Simulation summary

A neutral Zr vacancy (site 4 of 4) in HfZr5N3 [Cmmm] (36-atom cell) was studied in PBEsol, where its N(E) within ~0.4 eV of EF equals 0.591 states/eV per atom. Within HSE06, neutral S on the As site (S_As) in gersdorffite (NiAsS) [P213] (24-atom cell) is found to have a N(E) within ~0.4 eV of EF of 0.407 states/eV per atom.